Calculated properties

## monoclinic HfO2, (Si_Hf + Ti_Hf) complex, charge 0, C1 symmetry, local vibrational mode: the 2nd highest of 2, mainly a stretch of O-Si
r²SCAN results
remark: its lab check passed, but had no case like this; may lie within the host's longitudinal optical band
harmonic wavenumber: 859 cm-1
harmonic wavenumber (³⁰Si in place of ²⁸Si at the defect's Si): 852 cm-1
harmonic wavenumber (¹⁸O in place of ¹⁶O at an O 1.66 Å from the defect's Si): 836 cm-1

## Ru(0001)-(2×2) with 0.25 ML of O in hcp sites, surface O atom (bonded to 3 Ru, and to B of the adsorbate; 0.1 Å above the adsorbate-free surface's top heavy atom) beside intact adsorbed BMe3, adsorbed at an areal density of 0.99/nm²
r2SCAN ΔSCF on r2SCAN+rVV10 geometries results
remark: its lab check passed, but had no case like this
core-level O 1s binding energy (from the Fermi level, calibrated to one measured line): 530.60 eV

## bare β-Si3N4(10-10), etch step HCl(g) → Cl (on 1 Si) + H (on 1 N) (HCl splitting its H-Cl bond, starting over Si and N), 1.32 nm² cell
r2SCAN+rVV10 results
Cl-H distance at the transition state (a bond that the reaction breaks): 1.31 Å

## Ru(cyclo[C(CHCH3)CHCHCHCH])(EtCp) adsorbed on Al-terminated RuAl(100)
rev-vdW-DF2 results
remark: a bond is so stretched that an adsorbate may be little more than its pieces
net Bader charge on the adsorbate: -2.65 e
work function change on adsorption (one adsorbate per 1.61 nm²): -0.05 eV
highest harmonic wavenumber of the adsorbate: 3141 cm-1

## Si(100)-(2×1):Cl with Cl–Si–Si–Cl dimers, surface Cl atom (bonded to Mo of the adsorbate; 2.4 Å above the adsorbate-free surface's top heavy atom) beside reacted MoO2Cl2 (turned into Cl3MoO2 (with Cl from the slab, on Si)), adsorbed at an areal density of 0.85/nm²
r2SCAN on r2SCAN+rVV10 geometries results
remark: other products may be lower
Bader charge of Cl (ground state): -0.42 e

## OSG (SiCOH) with one methyl group per three Si atoms (modeled as Si30C10O55H30), one Kr atom, most favorable site in one cell, center to nearest glass atom 2.62 Å before insertion, shortest contact after insertion 2.92 Å for Kr–H, no thermal motion
r2SCAN+rVV10 results
remark: the glass is a bond-switching model
harmonic wavenumber of the guest with the glass held still (highest mode): 60 cm-1
harmonic wavenumber of the guest with the glass held still (2nd highest mode): 40 cm-1
harmonic wavenumber of the guest with the glass held still (3rd highest mode): 20 cm-1

## the gas-phase reaction Hf(N(CH3)2)4 + cyclo[CH2SiH2CH2SiH2] → Hf(CH2SiH2CH2SiH2N(CH3)2)(N(CH3)2)3, second reactant: a molecular model of a carbosilane ring of two Si; surface modeled: a low-k organosilicate
ωB97X-D3(BJ) results
remark: the new group bends back onto the metal, which a surface may not allow
reaction entropy at 298 K and 1 bar: -213.6 J/(mol K)
zero-point contribution to the reaction enthalpy: 12.6 kJ/mol

## tetragonal (P42/nmc) Hf0.5Zr0.5O2 with In on 18.8% of the cation sites and compensating vacancies on 4.69% of the O sites, stress-free, one quasi-random Hf13Zr13In6O61 cell
r2SCAN+rVV10 results
remark: the tetragonal cell is distorted, and is tetragonal only on average; nearer to cubic than to tetragonal
effective coordination number of In: 6.2
mean bond length of In: 2.198 Å
effective coordination number of Hf: 6.7
mean bond length of Hf: 2.134 Å
effective coordination number of Zr: 6.9
mean bond length of Zr: 2.156 Å